Crystal; System; Theory; Surface energy σ [J/m^2]
orthorhombic barium iodide; (010) slab, t_film = 8.2 Å; PBE; 0.11